DFT results

Calculations on AlIn5Ga2N6As2 (space group Imm2) with PBEsol yield an energy of mixing ΔE_mix (reference states: In3GaN3As and Al3GaN3As, both in space group Amm2) of 38.57 meV per atom.